{"compound": "C12H15FN2O4", "space_group": "C2", "method": "r2SCAN+rVV10", "nearest neighbours (C–F) [Å]": 1.40}
{"compound": "La2Au3Al6", "space_group": "No. 189", "method": "r2SCAN meta-GGA", "nearest neighbours (Au–Al) [Å]": 2.55, "nearest neighbours (La–Au) [Å]": 3.30}
{"compound": "K4P2Se6·4H2O", "space_group": "No. 64", "method": "r2SCAN meta-GGA", "nearest neighbours (H–O) [Å]": 0.97, "nearest neighbours (P–Se) [Å]": 2.19, "nearest neighbours (K–O) [Å]": 2.75}
{"compound": "CsRbSnTe3", "space_group": "No. 2", "method": "r2SCAN+rVV10", "nearest neighbours (Sn–Te) [Å]": 2.69, "nearest neighbours (Rb–Te) [Å]": 3.66, "nearest neighbours (Cs–Te) [Å]": 3.79}
{"compound": "K4CuAuSb2", "space_group": "C2/m", "method": "r2SCAN+rVV10", "nearest neighbours (Cu–Sb) [Å]": 2.50, "nearest neighbours (Au–Sb) [Å]": 2.66, "nearest neighbours (K–Sb) [Å]": 3.53}
{"compound": "CsFeCr2O8", "space_group": "No. 147", "method": "r2SCAN+U", "nearest neighbours (Cr–O) [Å]": 1.60, "nearest neighbours (Fe–O) [Å]": 1.99, "nearest neighbours (Cs–O) [Å]": 3.17}
{"compound": "C7H12N2O2", "space_group": "No. 2", "method": "r2SCAN+rVV10", "nearest neighbours (H–N) [Å]": 1.03, "nearest neighbours (C–H) [Å]": 1.09, "nearest neighbours (C–O) [Å]": 1.24, "nearest neighbours (C–N) [Å]": 1.33}
{"compound": "Ce2Pd3Si3", "space_group": "No. 59", "method": "r2SCAN meta-GGA", "nearest neighbours (Si–Si) [Å]": 2.38, "nearest neighbours (Pd–Si) [Å]": 2.43, "nearest neighbours (Ce–Pd) [Å]": 3.19}
{"compound": "TiPd3In2", "space_group": "No. 123", "method": "r2SCAN meta-GGA", "nearest neighbours (Ti–Pd) [Å]": 2.70, "nearest neighbours (Pd–In) [Å]": 2.83}
{"compound": "CsNaZrSe3", "space_group": "No. 63", "method": "r2SCAN+rVV10", "nearest neighbours (Zr–Se) [Å]": 2.45, "nearest neighbours (Na–Se) [Å]": 2.79, "nearest neighbours (Cs–Se) [Å]": 3.69}
{"compound": "MgV3I8", "space_group": "C2/m", "method": "r2SCAN+U+rVV10", "nearest neighbours (V–I) [Å]": 2.87, "nearest neighbours (Mg–I) [Å]": 2.90}
{"compound": "LiCeSi2", "space_group": "No. 62", "method": "r2SCAN meta-GGA", "nearest neighbours (Si–Si) [Å]": 2.38, "nearest neighbours (Li–Si) [Å]": 2.61, "nearest neighbours (Ce–Si) [Å]": 3.09}
{"compound": "Ba2Mg", "space_group": "No. 62", "method": "r2SCAN meta-GGA", "nearest neighbours (Ba–Mg) [Å]": 3.78}
{"compound": "C10H24Ga2I6P2", "space_group": "P-1", "method": "r2SCAN+rVV10", "nearest neighbours (C–H) [Å]": 1.09, "nearest neighbours (C–P) [Å]": 1.81, "nearest neighbours (Ga–P) [Å]": 2.36, "nearest neighbours (Ga–I) [Å]": 2.53}
{"compound": "C13H18Cl2FeN4O", "space_group": "No. 1", "method": "r2SCAN+rVV10", "nearest neighbours (N–H) [Å]": 1.02, "nearest neighbours (H–C) [Å]": 1.08, "nearest neighbours (N–C) [Å]": 1.16, "nearest neighbours (C–O) [Å]": 1.25, "nearest neighbours (N–Fe) [Å]": 2.09, "nearest neighbours (H–Cl) [Å]": 2.19}
{"compound": "C8H5Br3FNO", "space_group": "No. 2", "method": "r2SCAN+rVV10", "nearest neighbours (H–N) [Å]": 1.01, "nearest neighbours (C–H) [Å]": 1.08, "nearest neighbours (C–O) [Å]": 1.21, "nearest neighbours (C–F) [Å]": 1.35, "nearest neighbours (C–C) [Å]": 1.38, "nearest neighbours (C–Br) [Å]": 1.94}
{"compound": "Mg2Pd3", "space_group": "P4/mmm", "method": "r2SCAN meta-GGA", "nearest neighbours (Mg–Pd) [Å]": 2.65, "nearest neighbours (Pd–Pd) [Å]": 2.75}
{"compound": "MnTiS4", "space_group": "No. 12", "method": "r2SCAN+rVV10", "nearest neighbours (Mn–S) [Å]": 2.35, "nearest neighbours (Ti–S) [Å]": 2.41}
{"compound": "YCo2Zn4", "space_group": "I4/mmm", "method": "r2SCAN meta-GGA", "nearest neighbours (Co–Co) [Å]": 2.45, "nearest neighbours (Zn–Zn) [Å]": 2.50, "nearest neighbours (Y–Zn) [Å]": 2.81}
{"compound": "MnCu6Zn2", "space_group": "No. 12", "method": "r2SCAN meta-GGA", "nearest neighbours (Cu–Cu) [Å]": 2.54, "nearest neighbours (Cu–Zn) [Å]": 2.54, "nearest neighbours (Mn–Cu) [Å]": 2.57}
{"compound": "Cu2PdF6", "space_group": "No. 15", "method": "r2SCAN meta-GGA", "nearest neighbours (Cu–F) [Å]": 1.87, "nearest neighbours (Pd–F) [Å]": 1.99}
{"compound": "GdNiB5O10", "space_group": "No. 14", "method": "r2SCAN+U", "nearest neighbours (B–O) [Å]": 1.34, "nearest neighbours (Ni–O) [Å]": 2.03, "nearest neighbours (Gd–O) [Å]": 2.27}
{"compound": "C6H2F4", "space_group": "P21/c", "method": "r2SCAN+rVV10", "nearest neighbours (C–H) [Å]": 1.08, "nearest neighbours (C–F) [Å]": 1.34}
{"compound": "La5Rh15B4", "space_group": "P4/mmm", "method": "r2SCAN meta-GGA", "nearest neighbours (Rh–B) [Å]": 2.06, "nearest neighbours (Rh–Rh) [Å]": 2.83, "nearest neighbours (La–Rh) [Å]": 2.91}